DFT results

According to r2SCAN+rVV10, the (100) face of Ta2CuO6 (space group P-1, no. 2) (14.6 Å thick layer) (remark: not the ground state) has a net magnetic moment μ of 0.1 μB/atom. According to HSE06, NbTaLa2O8 (space group Cm, no. 8) has a cell volume per atom of 14 Å³ per atom. According to r2SCAN, the Te_I defect (site 2 of 2) in ordered NaBr0.2I0.8 (space group I4/mmm, no. 139) (site fraction 1/12) has a substitution energy E_sub of 2.6 eV. According to HSE03, a (110)-cut slab of AlCuCoIr (thickness ~8 Å, Ru replacing the outermost Al atoms) has a net magnetic moment μ of 0.8 μB/atom. At the PET-OMat-S (machine-learned potential) level, Mo4TiZr3Ge4 (space group Pm, no. 6) shows a cell volume per atom of 17 Å³ per atom. According to BEEF-vdW, Bi substituting for S in 2H-NbS2 (space group P63/mmc) (1 in 16) (remark: doubtful: the cells may differ in a second way, such as a distortion that only some of them made, so their differences needn't come from the stated change) has an electronic density of states near the Fermi level (within about 0.4 eV) of 0.691 states/eV per atom. According to SOGGA, the neutral V_Rb defect in MnRb2Se2 (space group Ibam, no. 72) (30 atoms/cell) (remark: not the ground state) has a M_tot per cell of 29 μB and a maximum local spin moment of 4.205 μB. According to TASK, a two-dimensional structure of VPO5 (space group P4/nmm, no. 129) (2-layer stack) has an E_vac − E_VBM of 8.0 eV. At the PBEsol level, a (001) film of Ba3Sr (about 14 Å thick ({110} on the underlying cubic axes), with Ca for the outermost Ba) shows an average nearest-neighbour interatomic distance of 3.874 Å, a thickness between the outermost atoms of 9.902 Å and a nearest-neighbor distance between a substituted site and the rest of the film of 3.804 Å. According to LDA, W3Ta2S8Se2 (space group P1, no. 1) has an electronic density of states near the Fermi level (within about 0.4 eV) of 0.250 states/eV per atom. At the r2SCAN+SOC level, Ga5P4Sb (space group Cm) (remark: doubtful: it includes the strain energy of another functional's geometry) shows a formation energy of -0.4 eV/atom. At the SevenNet-l3i5 (machine-learned potential) level, the Au_Mg defect in AgPt9Mg2 (space group P4/mmm, no. 123) (site fraction 1/8) shows a substitution energy E_sub of 2.7 eV.